Crystal	Case	Theory	Remark	IR intensity per cell from the dynamic dipole normal to the surface [km/mol]
hydroxylated monoclinic HfO<sub>2</sub>(-111) with terminal and bridging OH densities of 2.3 and 2.3 nm⁻² respectively	band of the Si-O stretch of O bonded to Hf and Si (one mode per cell) at the reacting site after the step O-H* + Si(nPr)Cl3 → O-Si(nPr)Cl2* + HCl, 1.3 nm² cell	GGA-PBEsol	not checked against measurements; the product may have lower forms	62